With r2SCAN+SOC, we obtain for the (11-20) surface plane of CInZr6 [No. 148] (4.3 Å film) a work function of 3.41 eV. Calculations on the neutral Ge vacancy (VGe) (site 1 of 4) in Ba3Ge4 [No. 65] (28-atom cell, Ba-rich) with PET-OMat-S+D3(BJ) (machine-learned potential) yield a formation energy E_f of 0.21 eV.